{"formula": "B2LaO6Sc", "sg": "P2_1", "case": "(001) surface, against: SiC", "xc": "band alignment (HSE06, as a correction to r²SCAN)", "remark": "about 0.7 eV less on a face of like energy", "barrier for electrons from cubic SiC by HSE06 [eV]": 3.05}
{"formula": "M-type GdTaO4", "sg": "C2/c", "case": "(110) surface, against: SiC", "xc": "band alignment (HSE06, as a correction to r²SCAN)", "barrier for electrons from cubic SiC by HSE06 [eV]": 3.84, "barrier for holes from cubic SiC by HSE06 [eV]": -0.36, "limiting barrier from cubic SiC by HSE06 [eV]": -0.36}
{"formula": "NdTaO4", "sg": "C2/c", "case": "(010) surface, against: SiC", "xc": "band alignment (HSE06, as a correction to r²SCAN)", "remark": "4f levels left out", "barrier for electrons from cubic SiC by HSE06 [eV]": 1.83, "barrier for holes from cubic SiC by HSE06 [eV]": 1.60, "limiting barrier from cubic SiC by HSE06 at the most stable face [eV]": 1.60}
{"formula": "HfO6TaY", "sg": "P2_1/c", "case": "(001) surface, against: SiC", "xc": "band alignment (HSE06, as a correction to r²SCAN)", "remark": "about 0.5 eV more on a face of like energy", "barrier for electrons from cubic SiC by HSE06 [eV]": 1.81}